At the r²SCAN+rVV10 level, V_In (q = 0) in BiInS (C2/m, No. 12) (In-rich) shows an E_f of 1.79 eV.
According to HSE06, P_Si in Cu2ZnSiSe4 (copper zinc silicon selenide) (Pmn21, No. 31) has a full width at half maximum of the emission band at 300 K for hole capture at charge 0 of 0.34 eV.